Calculated properties

cubic boron antimonide was studied in PBEsol, where its mass per unit volume equals 6.173 g cm⁻³, its mean nearest-neighbour distance equals 2.262 Å, its unit cell dimension a equals 5.225 Å and its average distance from the Sb site to its 4 nearest neighbors equals 2.262 Å.